First-principles data

When a (0001)-oriented film of Co (ca. 10 Å thick, outermost cobalt exchanged for rhodium) is calculated with GGA-PBEsol, the spin polarisation of the electronic states near the Fermi level is -18.14 % and the largest atomic spin magnetic moment is 1.716 μB.
When Ni4Pd4Rh(110) surface (space group I4/mmm, no. 139) (11.2 Å thick film) is calculated with r²SCAN (remark: doubtful), the spin polarisation of the electronic states near the Fermi level is -64.91 %.
When Ga6Mn5(001) surface (space group Immm, no. 71) (5.9 Å thick film) is calculated with GGA-PBEsol (remark: doubtful), the spin polarisation of the electronic states near the Fermi level is -13.60 %.
When a neutral Ba vacancy (V_Ba) (site 1 of 2) in Ba3Fe2InO9 (space group P-3m1, no. 164) (periodic cell with 30 atoms) is calculated with r²SCAN (remark: doubtful), the spin polarisation of the electronic states near the Fermi level is -18.21 %.
We ran r²SCAN on Au2MnZn(110) surface (space group Fm-3m, no. 225) (8.9 Å thick film) (remark: doubtful) and found that its spin polarisation of the electronic states near the Fermi level is -6.90 %.
When a neutral Gd vacancy in GdSnO (space group P4/nmm) (24-atom cell) is calculated with GGA-PBEsol, the spin polarisation of the electronic states near the Fermi level is -3.92 %, the net spin magnetisation per cell is 48.24 μB and the largest atomic spin magnetic moment is 6.806 μB.
When the (001) surface of HfCrAl4 (space group Pmma) (6.6 Å film) is calculated with GGA-PBEsol (remark: doubtful), the spin polarisation of the electronic states near the Fermi level is 31.36 %.
We ran HSE on AlCu2Mn Heusler alloy(110) surface (space group Fm-3m, no. 225) (8.3 Å thick film) (remark: doubtful) and found that its spin polarisation of the electronic states near the Fermi level is -15.69 %.
We ran r²SCAN on a Mg substitutional on Sn (Mg_Sn) in CdEuSn (space group P63mc, no. 186) (1/12 substitution) and found that its spin polarisation of the electronic states near the Fermi level is 93.19 %, its net spin magnetisation per cell is 84.41 μB and its largest atomic spin magnetic moment is 6.951 μB.
When TlMnVBr6 (space group P312) is calculated with r2SCAN+rVV10, the spin polarisation of the electronic states near the Fermi level is 99.99 % and the largest atomic spin magnetic moment is 4.551 μB.
We ran r²SCAN on Ba3Hf2O9V (space group P-3m1, no. 164) and found that its spin polarisation of the electronic states near the Fermi level is 99.53 % and its largest atomic spin magnetic moment is 0.867 μB.
We ran r²SCAN on a neutral O interstitial (O_i) in F6K2Ru (space group P-3m1, no. 164) (periodic cell with 27 atoms) and found that its spin polarisation of the electronic states near the Fermi level is -43.92 %, its net spin magnetisation per cell is 5.329 μB and its largest atomic spin magnetic moment is 1.466 μB.
When Cl substituting for F in Fr2CuF6 (space group Fm-3m) (1 in 24) is calculated with r²SCAN, the spin polarisation of the electronic states near the Fermi level is 89.42 %, the net spin magnetisation per cell is 4 μB and the largest atomic spin magnetic moment is 0.580 μB.
When the (110) surface of Fe2PtPdNi2 (space group P4/mmm) (3.7 Å film) is calculated with r2SCAN+rVV10 (remark: doubtful), the spin polarisation of the electronic states near the Fermi level is -49.75 %.
When Cr substituting for V in Mg2VO4 (space group Fd-3m) (1 in 4) is calculated with r²SCAN, the spin polarisation of the electronic states near the Fermi level is 99.95 %, the net spin magnetisation per cell is 5 μB and the largest atomic spin magnetic moment is 1.657 μB.
When Zn substituting for Ga in Ti6Ga2C (space group Fm-3m) (1 in 8) is calculated with optPBE-vdW (remark: doubtful: the average over energy may be far from the value at the Fermi level itself, and can even change the other way), the spin polarisation of the electronic states near the Fermi level is -0.92 %.
When a Pt substitutional on Ni (Pt_Ni) (site 4 of 5) in GeMoNi14 (space group P4/mmm, no. 123) (1/28 substitution) is calculated with GGA-PBEsol (remark: doubtful: the average over energy may be far from the value at the Fermi level itself, and can even change the other way), the spin polarisation of the electronic states near the Fermi level is -28.86 %.
We ran HSE on Ti4MnAu3 (space group P4/mmm) (remark: doubtful: the cells may be in different spin or electronic states, so their differences needn't come from the stated change) and found that its spin polarisation of the electronic states near the Fermi level is -8.35 % and its largest atomic spin magnetic moment is 0.826 μB.
When Cr2Pt6B (space group Fm-3m) is calculated with r²SCAN, the spin polarisation of the electronic states near the Fermi level is 64.45 %, the shear modulus (VRH average) is 53.86 GPa, the VRH-averaged elastic modulus E is 149.5 GPa, the C11 is 299.7 GPa, the C12 is 183.9 GPa and the C44 is 51.35 GPa.
When the (100) surface of ErCu2Si2 (space group I4/mmm) (7.8 Å film) is calculated with GGA-PBEsol, the spin polarisation of the electronic states near the Fermi level is -76.18 % and the largest atomic spin magnetic moment is 2.590 μB.
When Cd substituting for Pt in L10 NiPt (space group P4/mmm) (12.5% Cd) is calculated with vdW-DF-cx (remark: doubtful), the spin polarisation of the electronic states near the Fermi level is -32.21 %, the net spin magnetisation per cell is 6.276 μB and the largest atomic spin magnetic moment is 0.562 μB.
When Ga2Mn2Se5 (space group P-3m1, no. 164) is calculated with MS0 (remark: not the ground state; doubtful), the spin polarisation of the electronic states near the Fermi level is 68.06 %.
We ran r2SCAN+rVV10 on Mn substituting for Ni in ZrNiInSe3 (space group Cmcm) (1 in 6) (remark: doubtful: the run may have ended in a false, metastable or unconverged electronic or spin state) and found that its spin polarisation of the electronic states near the Fermi level is -33.47 % and its net spin magnetisation per cell is 8.458 μB.
We ran GGA-PBEsol on the (110) surface of FeZn2 (space group Cmcm) (10.2 Å film) (remark: doubtful) and found that its spin polarisation of the electronic states near the Fermi level is -0.55 %.
We ran optB88-vdW on the (100) surface of RhCo2Pt (space group I-4m2) (5.5 Å film) (remark: doubtful) and found that its spin polarisation of the electronic states near the Fermi level is -54.60 %.
When the (11-20) surface of Co2NiCu (space group P3m1) (7.4 Å film) is calculated with r²SCAN (remark: doubtful), the spin polarisation of the electronic states near the Fermi level is -49.92 %.
When Al5Co(10-10) surface (space group P-3m1, no. 164) (4.9 Å thick film) is calculated with GGA-PBEsol (remark: doubtful), the spin polarisation of the electronic states near the Fermi level is -17.69 %.
When Co2GaV (space group Fm-3m, no. 225) is calculated with SCAN (remark: doubtful: the average over energy may be far from the value at the Fermi level itself, and can even change the other way), the spin polarisation of the electronic states near the Fermi level is 76.18 %.
When a Mg substitutional on Cu (Mg_Cu) (site 1 of 2) in Cu2O4SnZn (space group Pmm2, no. 25) (1/8 substitution) is calculated with rVV10, the spin polarisation of the electronic states near the Fermi level is 3.82 %, the net spin magnetisation per cell is 0.234 μB and the largest atomic spin magnetic moment is 0.531 μB.
We ran HSE on a Mg substitutional on Si (Mg_Si) in Co3Si (space group P63/mmc, no. 194) (1/6 substitution) and found that its spin polarisation of the electronic states near the Fermi level is -18.61 %, its net spin magnetisation per cell is 30.62 μB and its largest atomic spin magnetic moment is 1.919 μB.
When Al4CoCu2(010) surface (space group Cm, no. 8) (4.1 Å thick film) is calculated with GGA-PBEsol (remark: doubtful), the spin polarisation of the electronic states near the Fermi level is -26.79 %.
We ran optPBE-vdW on NNi8(111) surface (space group Fm-3m, no. 225) (4.1 Å thick film) (remark: doubtful) and found that its spin polarisation of the electronic states near the Fermi level is -48.20 % and its largest atomic spin magnetic moment is 0.637 μB.